Computed values

We ran r2SCAN on orthorhombic Rh<sub>2</sub>Si (space group Pnma, #62) (r2SCAN-optimized geometry with lattice parameters b < a < c) and found that its ρλ along the a axis at constant λ is 15.5 ×10⁻¹⁶ Ω m², its ρλ along the b axis at constant λ is 15.9 ×10⁻¹⁶ Ω m², its c-axis ρ₀λ figure of merit in the constant-mean-free-path approximation is 11.4 ×10⁻¹⁶ Ω m² and its ρ·λ (constant-MFP model, with ρ taken as 3/Tr σ) is 13.9 ×10⁻¹⁶ Ω m².
We ran PBEsol on cubic SnAgLi<sub>2</sub> (space group F-43m, #216) (remark: not checked against measurements) and found that its specific Sharvin conductance, (001) plane is 0.626 ×10¹⁵ S/m², its specific Sharvin conductance, (110) plane is 0.623 ×10¹⁵ S/m², its specific Sharvin conductance, (111) plane is 0.637 ×10¹⁵ S/m² and its ballistic conductance per area, mean over all planes is 0.629 ×10¹⁵ S/m².
We ran ωB97X-D3(BJ) on gaseous GeCl3(OEt)⁺ (doublet, cation of: trichloro(ethoxy)germane) (remark: the ion is at best metastable) and found that its net atomic charge of germanium in the Hirshfeld scheme is 0.53 e, its lowest Cl Hirshfeld atomic charge is -0.01 e, its highest net charge on an individual chlorine atom from Hirshfeld population analysis is 0.00 e, its Hirshfeld partial charge of the ethoxo group is 0.47 e, its Hirshfeld spin population on the Ge atom is 0.01 and its lowest Hirshfeld spin population on a single Cl atom is 0.00.
When a freestanding 1.17 nm (10-10) film of hexagonal Ru (ruthenium metal) (space group P6<sub>3</sub>/mmc, #194) (10 atomic layers thick, both surfaces Ru-terminated and cut 0.78 Å above the subsurface layer, ordered O overlayer of 8.7 atoms nm⁻² on top, T = 300 K, current in the [1-210] direction) is calculated with r2SCAN (remark: not checked against measurements; magnetic here, unlike the bulk, perhaps spuriously; functionals differ widely on its moments), the conductance per unit width in the ballistic limit (Fermi energy shifted by -0.2 eV) is 18.1 G₀/nm, the conductance per unit width in the ballistic limit (Fermi energy shifted by -0.1 eV) is 18.0 G₀/nm, the conductance per unit width in the ballistic limit (Fermi energy shifted by +0.1 eV) is 19.2 G₀/nm and the conductance per unit width in the ballistic limit (Fermi energy shifted by +0.2 eV) is 20.1 G₀/nm.